DFT-PBE gives RuCo2NiSi8 (R3m) a volume of 13.5 Å³ per atom.
PET-OMat-S (machine-learned potential) gives SnGe (I212121) (-2.4% biaxial strain in the (001) plane) an energy relative to the unstrained cell of 8.302 meV/atom and a mean in-plane stress, positive in tension of -1.890 GPa.
rev-vdW-DF2 gives GaB3N3P (P-6m2) a density of 2.668 g/cm³, a mean distance to the nearest neighbour of 1.787 Å, a lattice constant a of 3.096 Å, a lattice constant c of 13.13 Å and a mean distance from the Ga site to its 3 nearest neighbours of 1.787 Å.
DFT-PBEsol predicts that RbNaS (P4/nmm) has a hole mass (harmonic mean over directions) of 1.294 m_e.
PET-OMat-S (machine-learned potential) gives WNb (Cmmm) a shear modulus (Hill average) of 61.54 GPa, a Young's modulus (Hill average) of 169.5 GPa, a Poisson's ratio (Hill average) of 0.377, a longitudinal speed of sound in a polycrystal of 4.817 km/s, a transverse speed of sound in a polycrystal of 2.139 km/s and an elastic Debye temperature of 279.0 K.
DFT-PBE gives HfGeO4 (P-4m2) (remark: doubtful: it includes the strain energy of another functional's geometry) a formation energy of -2.26 eV per atom.
WC gives HfMoCN (P3m1) (-1.5% biaxial strain in the (0001) plane) a density of states within about 0.2 eV of the Fermi level of 0.323 states/eV per atom, a mean Fermi velocity of 4.006 10⁵ m/s, an energy relative to the unstrained cell of 10.00 meV/atom and a mean in-plane stress, positive in tension of -10.39 GPa.
rev-vdW-DF2 predicts that ReSTe (Pm) has a formation energy of -0.18 eV per atom.